1. Rb2TeS2F4 (#12): DFT (PBEsol) static k value 7.0
2. Bi3Sn2Hg2As (#5): rSCAN (remark: doubtful: it includes the strain energy of another functional's geometry) enthalpy of mixing ΔH_mix from the I-42d end members HgSnAs2 and HgSnBi2 2.885 meV per atom
3. LiHTe (#40): DFT (PBEsol) E_f -0.39 eV/atom
4. AuSeCl (#2): r2SCAN+D3(BJ) E_f -0.27 eV/atom
5. PtSrGe3 (#107): WC E_f -0.67 eV/atom
6. Ti2SiC (#123), +0.5% uniaxial strain along [100]: DFT (PBEsol) near-Fermi-level density of states (DOS, window half-width ≈ 0.2 eV) 0.215 states/eV per atom, Fermi velocity averaged over the Fermi surface 3.267 10⁵ m/s, strain energy 0.205 meV per atom, uniaxial tensile stress (negative in compression) 1.037 GPa
7. Pb2SrCs2Se4 (#12), -1.5% biaxial strain in the (001) plane: DD-RSH-CAM calculated direct gap Eg,dir 2.100 eV
8. PtNb2 (#140), on the lattice of Nb2Co: r2SCAN meta-GGA basal-plane resistivity due to electron-phonon scattering at 300 K 55.17 micro-ohm cm, phonon resistivity ρph parallel to c at T = 300 K 51.05 micro-ohm cm, electron-phonon mass enhancement parameter λ 0.789, electronic MFP λe (T = 300 K) 2.099 nm
9. AgLiSe (#67): DFT (PBEsol) (remark: doubtful) me* 0.29 m0
10. CuSr2Ba2 (#123): DFT (PBEsol) (remark: without LO-TO splitting) top zone-centre optical mode 139 1/cm
11. Pt2FeMn (#119): r2SCAN meta-GGA magnetization M 0.15 μB/atom
12. LuKO2 (#194): DFT (PBEsol) E_f -2.84 eV/atom